Computed values

crystal; symmetry; system; theory; remark; result
trigonal SrPbSO6; P312; in the SrGeSO6 lattice; r2SCAN+rVV10; -; theoretical E_g 3.48 eV
Sn3Se2I2; C2/m; -; hybrid DFT (HSE06); -; theoretical direct gap E_g,dir 0.884 eV
rhombohedral Ge3Si; R3m; -1% equibiaxial strain in (0001); AM05; -; cell volume per atom 22.0 Å³/atom
tetragonal YLuVAsO8; I-4m2; -; LDA+U; -; cell volume per atom 12.5 Å³/atom
trigonal Ba3CaFe2O9; P-3m1; -; vdW-DF-cx+U; not the ground state; net magnetic moment μ 0.40 Bohr magnetons per atom
orthorhombic MgZn3STeSe2; Pmm2; -; hybrid DFT (HSE06); -; theoretical E_g 2.02 eV
triclinic GaB4AsP3Sb; P1; -; DFT (r2SCAN); -; "calculated density 4.544 g/cm^3; mean NN distance 2.056 Å; unit-cell parameter a 4.926 Å; b-axis length 5.981 Å; c lattice constant 5.991 Å; average distance between P and its 3 nearest neighbours 1.991 Å"
trigonal ScGe2SbSe5; P3m1; -; DFT (LDA); -; formation enthalpy -0.65 eV per atom
monoclinic bismuth pyrostannate; C2/m; -; MACE-MPA-0 (machine-learned potential); without LO-TO splitting; highest phonon wavenumber at q = 0 (without LO–TO splitting) 748 1/cm
monoclinic Li3ClIBr; Cc; -; DFT (PBEsol); -; formation enthalpy -1.62 eV per atom
tetragonal Zr2NiSi2; P4/mbm; -; DFT (r2SCAN); -; "phonon-limited in-plane resistivity ρ_ab at 300 K 51.95 μΩ·cm; ρ_c (phonon-limited, 300 K) 58.04 μΩ·cm; electron-phonon coupling strength λ 0.308; electron mean free path (EMFP) at 300 K 5.709 nm"
Ti3Mo; Imma; -; PET-OMAD-S (machine-learned potential); -; formation enthalpy 0.01 eV per atom
tetragonal Mg4AgCu; I422; -; DFT (r2SCAN); -; "density of states N(E) averaged over approximately E_F ± 0.2 eV 0.319 states/eV per atom; direction-averaged Drude plasma frequency 7.131 eV; bare in-plane plasma frequency ω_p,ab 7.426 eV; ħω_p,c 6.501 eV; direction-averaged resistivity scaling figure of merit (ρ_0λ) 10.77 10⁻¹⁶ Ω m²; basal-plane ρλ 10.08 10⁻¹⁶ Ω m²"
trigonal HfZrS2Te2; P-3m1; +1.5% equibiaxial strain in (0001); DFT (r2SCAN); -; density of states N(E) averaged over approximately E_F ± 0.2 eV 0.272 states/eV per atom
monoclinic In4Se5S; Cm; -2.4% [010] uniaxial strain; r2SCAN+D3(BJ); without LO-TO splitting; highest phonon wavenumber at q = 0 (without LO–TO splitting) 296 1/cm
hexagonal Zr4N2SbS; P-6m2; -; r2SCAN-L; -; cell volume per atom 16.3 Å³/atom
rhombohedral H4GeNCl3; R3; -; r2SCAN+rVV10; -; cell volume per atom 17.3 Å³/atom
Sc2Si; P63/mmc; -; hybrid DFT (HSE06); -; theoretical E_g 0.00 eV
NaNO2; Imm2; at 10 GPa; DFT (PBEsol); -; lowest optical-branch frequency at the BZ center (negative for an imaginary mode) 190.2 1/cm
Ti3S2Se3Te; P3m1; -; r2SCAN+rVV10; -; lowest optical-branch frequency at the BZ center (negative for an imaginary mode) 23.76 1/cm
monoclinic Ba2MgCdZn2Se6; C2/m; -; SOGGA; -; formation enthalpy -1.15 eV per atom
trigonal FrLi3S2; P-3m1; -2% equibiaxial strain in (10-10); DFT (PBEsol); -; cell volume per atom 31.5 Å³/atom
KLu2NbO6; C2/m; -; DFT (PBEsol); -; "isotropic shear modulus μ (Hill approximation) 45.63 GPa; E_VRH 121.4 GPa; Hill-averaged Poisson ratio 0.330; longitudinal sound velocity v_l (polycrystalline) 4.980 km s⁻¹; S-wave velocity of the polycrystalline material 2.509 km s⁻¹"
tetragonal Ca3Sc2O7; I4/mmm; -; MACE-MPA-0 (machine-learned potential); -; cell volume per atom 13.9 Å³/atom